Calculated properties

Task: estimate the ωB97X-D3(BJ) result for gaseous SiMeI3⁻ (doublet, anion of: triiodo(methyl)silane).
Answer: min. Hirshfeld spin on one I atom 0.10 and maximum Hirshfeld N_α − N_β on one I atom 0.24

Task: estimate the ωB97X-D3(BJ) result for gaseous [(LiI)2]⁻ (doublet, rearranged, anion of: lithium iodide dimer).
Answer: min. Hirshfeld spin on one I atom 0.00 and maximum Hirshfeld N_α − N_β on one I atom 0.04